Calculated properties

(10-10) slab in vacuum with 6 cation layers cleaved from bulk wurtzite AlN (space group P6_3mc), bare 3×2 supercell of 92 Å² with 1 Lu substituting for Al, dopants in cation layer 2 from the surface / r²SCAN+rVV10 (remark: not checked against measurements) / mean effective coordination number of Lu 3.9 / mean bond length of Lu 2.140 Å / mean Bader charge of Lu 1.84 e / mean change in the bond vectors far from the dopants 0.00 Å
zircon (ZrSiO4), Zr-site W / DD-RSH-CAM / distance from the W atom to its nearest neighbour, O (charge +2) 1.97 Å / displacement of the W atom from the lattice site (charge +2) 0.00 Å / distance from the W atom to its nearest neighbour, O (charge +1) 2.07 Å / displacement of the W atom from the lattice site (charge +1) 0.00 Å / distance from the W atom to its nearest neighbour, O (charge 0) 2.06 Å / displacement of the W atom from the lattice site (charge 0) 0.19 Å
solid Hf(iPr-amd)2Cl2, molecular crystal, space group P21/c, Z = 8 in the primitive cell, hypothetical structure based on the Zr analogue / r²SCAN-D4//rev-vdW-DF2 (remark: the same calculation in rev-vdW-DF2 missed its lab check on differences between like compounds) / static sublimation energy (no vibrations) 120.1 kJ/mol / sublimation enthalpy at 298 K (estimated as the static energy minus 2RT) 115.2 kJ/mol / D4 dispersion part of the static sublimation energy 77.7 kJ/mol
interstitial H near the interface of pseudomorphic Ge on Si(001), 7.3 Å into the Ge from interface 1, bonded to 2 Ge at charge +1, bonded to 1 Ge at charge -1 / HISS (remark: one site in one model; one charge is only metastable; a charge may be bound only by the small cell; the same calculation in HSE06 missed its lab check) / transition level above valence band of Ge (0/-1) -0.01 eV